DFT results

Compound	System	Method	Remark	Intrinsic-atomic-orbital (IAO) charge of In (ground state) [e]
bilayer of a-SiO2 on top of a-InGaZnO4	In atom (bonded to 5 O at 2.00 to 2.34 Å; 3.4 Å from the defect's centre; 0.6 Å into the amorphous SiO2 from the interface) at an O vacancy (charge +2; 1.3 Å into the amorphous InGaZnO4 from the interface) in a stack	hybrid DFT (HSE06)	one small model of the interface; includes a wider rearrangement of the stack; atoms move off their sites	1.35